DFT results

* amorphous InGaZnO4 of low density (5.53 g/cm³), O atom (bonded to 1 In, 1 Ga and 2 Zn; to 1 In, 1 Ga and 1 Zn without the defect; 2.52 Å from the defect) at an O vacancy holding two H (charge +2; as one H on metal and a hydroxyl; the missing O was bonded to 1 Ga and 2 Zn; nearest metals Ga at 2.1 Å, Zn at 2.2 Å, Zn at 2.5 Å, Zn at 3.3 Å and Ga at 3.9 Å): HSE06 on r²SCAN geometries (remark: such values missed their lab check; a learned potential made the glass; the sign means little, as η is near 1) ¹⁷O QCC (C_Q) 2.70 MHz